DFT results

- monoclinic Ru<sub>2</sub>Rh<sub>4</sub>Pt<sub>3</sub> (space group C2/m): r²SCAN zz component of the Ru electric-field-gradient tensor in its principal axis system 1.21 ×10²¹ V/m², η<sub>Q</sub>(Ru) 0.48, Ru NQCC (absolute value) 13.4 MHz, highest pure quadrupole resonance frequency of ruthenium 3.87 MHz
- tetragonal ScRh<sub>4</sub>ZnAl<sub>2</sub> (space group P4/mmm): r²SCAN zz component of the Sc electric-field-gradient tensor in its principal axis system -0.07 ×10²¹ V/m², η<sub>Q</sub>(Sc) 0.00, Sc NQCC (absolute value) 0.372 MHz, highest pure quadrupole resonance frequency of scandium 0.080 MHz, zz component of the Rh electric-field-gradient tensor in its principal axis system -2.91 ×10²¹ V/m², η<sub>Q</sub>(Rh) 0.42
- monoclinic Fe<sub>3</sub>CoP<sub>4</sub> (space group Pm): r²SCAN zz component of the Co electric-field-gradient tensor in its principal axis system 0.89 ×10²¹ V/m², η<sub>Q</sub>(Co) 0.68, Co NQCC (absolute value) 9.04 MHz, highest pure quadrupole resonance frequency of cobalt 1.84 MHz
- tetragonal BaNiCuSb<sub>2</sub> (space group I-4m2): r²SCAN zz component of the Ba electric-field-gradient tensor in its principal axis system -1.36 ×10²¹ V/m², η<sub>Q</sub>(Ba) 0.00, Ba NQCC (absolute value) 7.74 MHz, highest pure quadrupole resonance frequency of barium 3.87 MHz, zz component of the Ni electric-field-gradient tensor in its principal axis system 0.26 ×10²¹ V/m², η<sub>Q</sub>(Ni) 0.00
- tetragonal Y<sub>2</sub>Zn<sub>4</sub>GaAl<sub>3</sub> (space group P-4m2): r²SCAN zz component of the Y electric-field-gradient tensor in its principal axis system 4.20 ×10²¹ V/m², η<sub>Q</sub>(Y) 0.24, zz component of the Ga electric-field-gradient tensor in its principal axis system -3.68 ×10²¹ V/m², η<sub>Q</sub>(Ga) 0.00, Ga NQCC (absolute value) 15.2 MHz, highest pure quadrupole resonance frequency of gallium 7.61 MHz
- K3RhV2O8 (space group P-3m1): r²SCAN zz component of the Rh electric-field-gradient tensor in its principal axis system -1.46 ×10²¹ V/m², η<sub>Q</sub>(Rh) 0.00, zz component of the V electric-field-gradient tensor in its principal axis system -3.37 ×10²¹ V/m², η<sub>Q</sub>(V) 0.00, V NQCC (absolute value) 4.24 MHz, highest pure quadrupole resonance frequency of vanadium 0.908 MHz
- Pt3O4 (space group Pm-3n): r²SCAN zz component of the O electric-field-gradient tensor in its principal axis system -16.4 ×10²¹ V/m², η<sub>Q</sub>(O) 0.00, O NQCC (absolute value) 10.1 MHz, highest pure quadrupole resonance frequency of oxygen 3.04 MHz
- ScTi5Zn6 (space group C2/m): r²SCAN zz component of the Sc electric-field-gradient tensor in its principal axis system 0.45 ×10²¹ V/m², η<sub>Q</sub>(Sc) 0.36, Sc NQCC (absolute value) 2.40 MHz, highest pure quadrupole resonance frequency of scandium 0.508 MHz
- BaNdCuO2(BO3) (space group P4bm): r²SCAN+U zz component of the Ba electric-field-gradient tensor in its principal axis system 8.02 ×10²¹ V/m², η<sub>Q</sub>(Ba) 0.00, Ba NQCC (absolute value) 45.8 MHz, highest pure quadrupole resonance frequency of barium 22.9 MHz, zz component of the Cu electric-field-gradient tensor in its principal axis system -10.2 ×10²¹ V/m², η<sub>Q</sub>(Cu) 0.09
- monoclinic Bi<sub>2</sub>SnS<sub>4</sub> (space group C2/m): r²SCAN+rVV10 zz component of the Bi electric-field-gradient tensor in its principal axis system 7.05 ×10²¹ V/m², η<sub>Q</sub>(Bi) 0.17, Bi NQCC (absolute value) 72.0 MHz, highest pure quadrupole resonance frequency of bismuth 12.0 MHz, zz component of the Sn electric-field-gradient tensor in its principal axis system 4.70 ×10²¹ V/m², η<sub>Q</sub>(Sn) 0.59
- orthorhombic ThPd (space group Pnma): r²SCAN zz component of the Th electric-field-gradient tensor in its principal axis system 21.6 ×10²¹ V/m², η<sub>Q</sub>(Th) 0.09, Th NQCC (absolute value) 1624 MHz, highest pure quadrupole resonance frequency of thorium 486 MHz, zz component of the Pd electric-field-gradient tensor in its principal axis system 7.23 ×10²¹ V/m², η<sub>Q</sub>(Pd) 0.21
- schmitterite (UTeO<sub>5</sub>) (space group Pbcm): r²SCAN+rVV10 zz component of the U electric-field-gradient tensor in its principal axis system 88.2 ×10²¹ V/m², η<sub>Q</sub>(U) 0.22, zz component of the Te electric-field-gradient tensor in its principal axis system -47.0 ×10²¹ V/m², η<sub>Q</sub>(Te) 0.21
- orthorhombic Sc<sub>3</sub>GeN (space group Cmcm): r²SCAN zz component of the Ge electric-field-gradient tensor in its principal axis system 10.9 ×10²¹ V/m², η<sub>Q</sub>(Ge) 0.28, Ge NQCC (absolute value) 51.8 MHz, highest pure quadrupole resonance frequency of germanium 8.58 MHz, zz component of the N electric-field-gradient tensor in its principal axis system -0.65 ×10²¹ V/m², η<sub>Q</sub>(N) 0.82
- C20H24As2Cl2O4S4 (space group P-1): r²SCAN+rVV10 zz component of the As electric-field-gradient tensor in its principal axis system -21.1 ×10²¹ V/m², η<sub>Q</sub>(As) 0.93, As NQCC (absolute value) 159 MHz, highest pure quadrupole resonance frequency of arsenic 90.3 MHz, zz component of the Cl electric-field-gradient tensor in its principal axis system 21.4 ×10²¹ V/m², η<sub>Q</sub>(Cl) 0.06
- Rb3NaU3S8 (space group R-3m): r²SCAN+rVV10 zz component of the Rb electric-field-gradient tensor in its principal axis system -5.29 ×10²¹ V/m², η<sub>Q</sub>(Rb) 0.76, Rb NQCC (absolute value) 17.1 MHz, highest pure quadrupole resonance frequency of rubidium 9.31 MHz, zz component of the Na electric-field-gradient tensor in its principal axis system 0.43 ×10²¹ V/m², η<sub>Q</sub>(Na) 0.00
- triclinic OsBr<sub>5</sub>Cl (space group P-1): r²SCAN+rVV10 zz component of the Cl electric-field-gradient tensor in its principal axis system 15.7 ×10²¹ V/m², η<sub>Q</sub>(Cl) 0.49, Cl NQCC (absolute value) 31.0 MHz, highest pure quadrupole resonance frequency of chlorine 16.1 MHz